Simulation summary

Q: What does DFT-r2SCAN give for Ag3Au3Zn2 in Cmcm?
A: The mean Bader charge on silver atoms is 0.11 e, the mean Bader charge on gold atoms is -0.47 e and the mean Bader charge on zinc atoms is 0.53 e.

Task: estimate the DFT-r2SCAN result for Rh2SnSb in P21/m.
Answer: modulus of rigidity (G) 67.1 GPa, Young's modulus E 174 GPa, transverse contraction ratio 0.30, ρ_calc 9.99 g/cc, hydrostatic bulk modulus 141 GPa and elastic anisotropy index Aᵁ 0.60

Task: estimate the GW (G₀W₀@HSE06) result for GeIn4Sb2Te in I-42m.
Answer: theoretical energy gap 0.42 eV

Task: estimate the DFT-r2SCAN result for AgBa2In3Pt4 in P-4m2.
Answer: unscreened free-carrier plasma energy ħω_p 4.18 eV, unscreened plasma energy (minimum over polarisation directions) 2.89 eV, lowest volume plasmon energy E_p 10.33 eV, −ε′/ε″ (633 nm) 0.51, α_s (opaque sample) 39 % and light transmittance τ_v of a 10 nm layer 38 %

Task: estimate the r2SCAN+rVV10 shifted to the HSE06 gap result for PuRb3Te6Y2 in C2/m.
Answer: theoretical onset energy in excess of the band gap E_g 0.36 eV, lowest photon energy with direct absorption coefficient α_dir ≥ 10 μm⁻¹ 3.25 eV, absorption coefficient at 589 nm from direct transitions 0.00 per μm and maximum theoretical PV efficiency for a 0.5-micrometer-thick absorber (direct absorption only) 10.3 %

Q: What does DFT-r2SCAN give for ZrRuAl in Cmcm?
A: The density of states at the Fermi level is 0.54 per eV per atom.

Q: What does r2SCAN+rVV10 give for C10H12N2O in P-1?
A: The volume is 8.8 Å^3/atom.

Q: What does DFT-HSE06 give for Ba3ThSe5S2 in Imm2?
A: The theoretical smallest direct gap is 2.62 eV, the theoretical energy gap including spin-orbit interaction is 2.43 eV and the theoretical minimum direct band gap with spin-orbit coupling is 2.57 eV.

Q: What does DFT-r2SCAN give for NbRu3Ta2 in P4/mmm?
A: The resistivity–mean free path product along the worst axis is 15.3 ×10⁻¹⁶ Ω m².

Task: estimate the r2SCAN+rVV10 result for BiCa3P in C2/m.
Answer: electric field gradient V_zz at Bi -8.19 ×10²¹ V/m², EFG asymmetry (Bi) 0.77, magnitude of C_Q(Bi) 83.6 MHz, highest NQR transition frequency for Bi 13.2 MHz, electric field gradient V_zz at P 4.08 ×10²¹ V/m² and EFG asymmetry (P) 0.10

Task: estimate the DFT-r2SCAN result for AlNi2Pd8 in C2/m.
Answer: volume 14.2 Å^3/atom

Task: estimate the r2SCAN+rVV10 shifted to the HSE06 gap result for C8H13Cl2N5O4Zn in P-1.
Answer: RI (long-wavelength limit) 1.72, electronic dielectric constant 2.95, optical constant n at 589 nm 1.75, birefringence in the long-wavelength limit 0.259, Δn at 589 nm 0.292 and Abbe number 27